Computed values

According to PBE0-D3(BJ)//ωB97X-D3(BJ), gaseous IrF2(NH2) (name: amidodifluoroiridium) has a ΔE(singlet → triplet) excluding zero-point energy of 0.15 eV.